DFT results

hybrid DFT (HSE06) predicts that the (11-20) surface of Hf3N4 (R-3m) (6.8 Å film) has a surface energy per unit area of 2.22 J m-2.
r2SCAN+rVV10 gives the (100) face of Ca4 O5 Zn1 (#79) (11.0 Å thick) a surface energy per unit area of 1.20 J m-2.
hybrid DFT (HSE06) predicts that the (010) face of ordered Mg0.25Cd0.75Te (#8) (9.2 Å thick) has a surface energy per unit area of 0.22 J m-2.
SevenNet-0 (machine-learned potential) predicts that the (100) surface of LaAgCuGe2 (I-4m2) (8.5 Å film) has a surface energy per unit area of 0.91 J m-2.
SCAN+rVV10 predicts that the (010) face of gallium(II) oxide (#71) (9.9 Å thick) (remark: doubtful: it includes the strain energy of another functional's geometry) has a surface energy per unit area of 0.76 J m-2.
EAM (force field) predicts that the (10-10) face of D019 trititanium aluminide (19.7 Å thick) has a surface energy per unit area of 1.36 J m-2.
DFT-PBEsol predicts that the (010) surface of In2B2PAs3 (Cm) (9.3 Å film) has a surface energy per unit area of 0.30 J m-2.
SevenNet-0 (machine-learned potential) predicts that the (110) face of Ir4 Mo5 Ni1 (#123) (7.7 Å thick) has a surface energy per unit area of 2.58 J m-2.
PET-OMat-S (machine-learned potential) predicts that the (11-20) face of Cd1 Cl6 Cs1 Sc1 (#149) (13.3 Å thick) has a surface energy per unit area of 0.13 J m-2.
DFT-PBEsol predicts that the (001) face of Cl3 K2 Tl1 (#71) (20.0 Å thick) has a surface energy per unit area of 0.26 J m-2.
hybrid DFT (HSE06) gives the (311) face of elemental chromium (#229) (6.4 Å thick) (remark: doubtful: it includes the strain energy of another functional's geometry) a surface energy per unit area of 4.14 J m-2. Experiment gives Cr (bcc, Im-3m) a mean surface energy of 2.2 J/m².
SevenNet-l3i5 (machine-learned potential) predicts that the (10-10) surface of Pt2Si3 (P63/mmc) (6.8 Å film) has a surface energy per unit area of 1.35 J m-2.
hybrid DFT (HSE06) predicts that the (110) surface of ZrNbRu2 (Fm-3m) (9.0 Å film) (remark: doubtful: it includes the strain energy of another functional's geometry) has a surface energy per unit area of 1.99 J m-2.
DFT-PBEsol gives the (101) surface of NaAlPo2 (I4/mcm) (8.0 Å film) a surface energy per unit area of 0.41 J m-2.
hybrid DFT (HSE06) gives the (100) face of La2 Mg1 O6 Si1 (#87) (10.7 Å thick) a surface energy per unit area of 1.15 J m-2.
DFT-PBEsol gives the (10-10) face of Al1 Ir1 La1 (#189) (18.3 Å thick) a surface energy per unit area of 1.26 J m-2.